Simulation summary

Crystal, Symmetry, Method, Remark, ω_max(Γ) [1/cm]
SnGe₂O₆, "C222, orthorhombic", rigid-ion Morse (force field), without LO-TO splitting, 1037